Simulation summary

Compound	Symmetry	Method	Result
Pu2Br3Cl	C2/m	r2SCAN+rVV10	density of states at the Fermi energy including spin-orbit interaction 0.56 per eV per atom
Sc2NiSn2	C2/m	r2SCAN	density of states at the Fermi energy including spin-orbit interaction 0.77 per eV per atom
SrSnSi	C2/m	r2SCAN	density of states at the Fermi energy including spin-orbit interaction 0.11 per eV per atom
Y6Ge2SbSe3	C2/m	r2SCAN+rVV10	density of states at the Fermi energy including spin-orbit interaction 0.18 per eV per atom
AgHg6F12	R-3	r2SCAN	density of states at the Fermi energy including spin-orbit interaction 0.07 per eV per atom
Ti6Co5Pt	Immm	r2SCAN	density of states at the Fermi energy including spin-orbit interaction 0.68 per eV per atom; E_coh (SOC) 5.18 eV/atom
La4IrPtAu2	P2/m	r2SCAN	density of states at the Fermi energy including spin-orbit interaction 0.55 per eV per atom
Hf3MoRu2	P4/mmm	r2SCAN	density of states at the Fermi energy including spin-orbit interaction 0.64 per eV per atom
LaRuSn2	P21/m	r2SCAN	density of states at the Fermi energy including spin-orbit interaction 0.34 per eV per atom
CaLa5Sb6	C2/m	r2SCAN+rVV10	density of states at the Fermi energy including spin-orbit interaction 0.37 per eV per atom
CaRh6Sb3As	P-6m2	r2SCAN	density of states at the Fermi energy including spin-orbit interaction 0.54 per eV per atom
Ni2AuGa	P4/mmm	r2SCAN	density of states at the Fermi energy including spin-orbit interaction 0.31 per eV per atom
Hf4PtGa3	Pmm2	r2SCAN	density of states at the Fermi energy including spin-orbit interaction 0.50 per eV per atom
La6AgSn	I4/mmm	r2SCAN	density of states at the Fermi energy including spin-orbit interaction 0.77 per eV per atom
Ca3Ag8Au	R3m	r2SCAN	density of states at the Fermi energy including spin-orbit interaction 0.39 per eV per atom
Ba2Pd4Bi3As	P-4m2	r2SCAN+rVV10	density of states at the Fermi energy including spin-orbit interaction 0.52 per eV per atom